DFT results

W substitutional for Si at the C11b WSi2 (211) twin boundary (lowest-energy configuration, 0.85 nm² per antisite atom) was studied in r2SCAN meta-GGA, where its shortest W-Si bond length at the antisite atom equals 2.61 Å, its minimum W-W interatomic distance measured from the antisite atom equals 2.66 Å, its net Bader charge of the antisite W equals 0.41 e and its atomic volume of the W antisite from Voronoi tessellation equals 15.4 Å3.